compound & case & theory & remark & shortest Co-N distance (center to ligand) [Å] & longest Co-N distance (center to ligand) [Å] & smallest N-Co-N angle [degrees] & largest N-Co-N angle [degrees] \\
\hline
gaseous Co(iPr-amd)2⁻ & triplet, anion of: bis(N,N'-diisopropylacetamidinato)cobalt & ωB97X-D3(BJ) & the ion is at best metastable & 2.014 & 2.433 & 59 & 159 \\